Calculated properties

CdZn4Se4Te [R3m], -1.6% biaxial strain in the (11-20) plane
functional: r²SCAN
cell parameter a: 4.078 angstrom
lattice constant c: 50.30 angstrom
density: 5.540 g/cm³
mean nearest-neighbour distance: 2.474 angstrom
shortest Te nearest-neighbour distance: 2.603 angstrom
longest Te bond length in the first coordination shell: 2.724 angstrom

Ba3Ag2Cd2As4 [P-3m1], on the lattice of Ba3Au2Cd2As4
functional: HSE06
calculated VBM–CBM gap: 0.39 eV

Ni3Sn [P63/mmc], (10-10) in-plane biaxial strain of +1.6%
functional: PBEsol
remark: without LO-TO splitting
highest-frequency Γ mode without LO–TO splitting: 264 cm^-1

MgAuIn [F-43m]
functional: PBEsol
incompressibility: 73 GPa